Simulation summary

formula	symmetry	method	energy of mixing from CaCO3 and ZnCO3 in the R-3c structure [meV/atom]
CaZnC$_2$O$_6$	R$\bar{3}$, #148	MACE-MPA-0 (machine-learned potential)	3.367